First-principles data

An O atom (bonded to 1 In and 2 Ga at 1.87 to 2.08 Å) in amorphous indium-gallium oxide (1:2 In:Ga) (no defects, quench #6) was studied in LAK on r2SCAN geometries (remark: such values missed their lab check; a learned potential made the glass), where its ¹⁷O quadrupole coupling constant (C_Q) equals 5.24 MHz.

Within vdW-DF2, CH3CH2SH(ads) on the clean (100) face of TiC (0.82 intact molecules per nm²) (remark: the same calculation in r2SCAN+rVV10 missed its lab check; at best metastable, as a reacted form is lower in r2SCAN+rVV10) is found to have a binding energy to the surface (negative if bound) of -0.62 eV.

Fluorine at an interstitial site in stibnite antimony trisulfide (at the chemical-potential limit giving the lowest formation energy, Δμ(F) = -3.09 eV (elemental reference)) was studied in r2SCAN+rVV10 with HSE06 band edges (remark: a lower state may be missing; the guest may have taken a host atom's site; not checked against measurements), where its defect formation energy ΔH_D,q (q = +3, E_F = E_V) equals -0.71 eV.

An O atom (bonded to 1 In and 3 Zn; 3.58 Å from the defect) at an O vacancy holding one H (charge +1; as H on metal; the missing O was bonded to 1 In and 3 Zn; nearest metals Zn at 1.9 Å, Zn at 2.0 Å, In at 2.3 Å, Zn at 2.6 Å and Zn at 3.4 Å) in amorphous indium-zinc oxide (1:2 In:Zn) was studied in r²SCAN (remark: such values missed their lab check; a learned potential made the glass), where its ¹⁷O quadrupole coupling constant (C_Q) equals -2.85 MHz and its quadrupolar asymmetry equals 0.62.

A Ga atom (bonded to 3 N at 1.96 to 2.00 Å; 1.9 Å from the defect's centre; 6.1 Å into the Al0.25Ga0.75N from the interface at the N face (000-1) of GaN) at an N vacancy (charge 0; spin moment 1 μB; 6.1 Å into the Al0.25Ga0.75N from the interface at the Ga face (0001) of GaN) in a stack of pseudomorphic Al0.25Ga0.75N on GaN(0001) was studied in r2SCAN ΔSCF on HSE06 geometries (remark: atoms' shifts narrowly missed their lab check; one small model of the interface; the alloy is an ordered stand-in; the mean of any spin-split line), where its E_B(Ga 2p, with defect) − E_B(Ga 2p, same atom without defect) equals -0.32 eV.

The reaction Mg* + THF(g) → Mg(THF)* at a top Mg atom (originally bonded to 5 F) on (110) MgF2 (1.58 nm^2 surface supercell) was studied in HSE06-D3(BJ)//r2SCAN+rVV10 (remark: not checked against measurements), where its ligand uptake energy (negative = exothermic) equals -1.39 eV.

the Si–Si bond-breaking reaction of HF2⁻ with SiH3-SiH3, a cluster model for silicon, in water (no further explicit waters, etchant at 1 mol/L, associative path) was studied in ωB97M-V/C-PCM//B3LYP-D4 (remark: this method missed its lab check; the change with temperature is unreliable; B3LYP-D4 and ωB97M-V disagree, so the saddle may be misplaced; with so few waters the barrier may be far off), where its per-bond log10 TST rate (rate in s⁻¹) for 1 M etchant at T = 80 °C equals 1.6.

Within RPBE//rev-vdW-DF2, Si2Cl6 adsorbed on Si-terminated NiSi2(111) precovered with 1.7 PF3 per nm² (1.15 nm² cell) (remark: the same calculation in rev-vdW-DF2 missed its lab check on clean surfaces) is found to have a ΔE_ads (negative for stable adsorption) of 0.27 eV and a ΔE_ads relative to the clean surface (positive = weaker adsorption) of -0.10 eV.

Within r²SCAN, an O atom (bonded to 3 In; 3.40 Å from the defect) at an O vacancy (charge +2; the missing O was bonded to 3 In and 1 Ga; nearest metals In at 2.3 Å, Ga at 2.4 Å, In at 2.6 Å, In at 2.8 Å and In at 3.8 Å) in amorphous indium-gallium oxide (1:1 In:Ga) (remark: such values missed their lab check; a learned potential made the glass) is found to have a ¹⁷O quadrupole coupling constant (C_Q) of 3.85 MHz and a quadrupolar asymmetry of 0.50.

Within ωB97X-D3(BJ), the gas-phase formation of NiHCl and Al(CH3)2Cl from NiCl2 and AlH(CH3)2 via ligand exchange is found to have a length of the reacting Ni–Cl bond in the first reactant of 2.07 Å, a MBO(Ni–Cl) for the reacting bond in the first reactant of 1.15, a Ni partial charge in the first reactant (Hirshfeld scheme) of 0.41 e, a reacting Al-H bond distance in reactant 2 of 1.59 Å, an Al-H Mayer BO (reacting bond, reactant 2) of 0.94 and an Al Hirshfeld charge (reactant 2) of 0.55 e.

Within optB88-vdW//rev-vdW-DF2, the surface reaction AlH(CH3)2* → Al(CH3)2* + H* on aluminum-terminated RuAl(100) precovered with 2.5 acac/nm² (1.61 nm² cell, acac: acetylacetonate) (remark: this method puts whole depositions too far uphill) is found to have a ΔE_rxn (species adsorbed separately) of 0.01 eV.

Within HSE06 ΔSCF on r2SCAN+rVV10 geometries, a surface O atom (bonded to 3 Hf, and to Zn of the adsorbate; 1.4 Å below the adsorbate-free surface's top heavy atom) beside intact adsorbed ZnMe2 on hydroxylated monoclinic HfO2 (-111) facet with 2.3 terminal OH and 2.3 μ-OH groups per nm² (adsorbed at a surface density of 0.76 × 10¹⁴ per cm²) (remark: its lab check passed, but had no case like this) is found to have an O 1s binding energy (referenced to the vacuum level of the adsorbate-free surface, calibrated to one measured line) of 534.94 eV and a binding energy offset of the oxygen 1s photoemission peak from the substrate's own peak of -0.25 eV.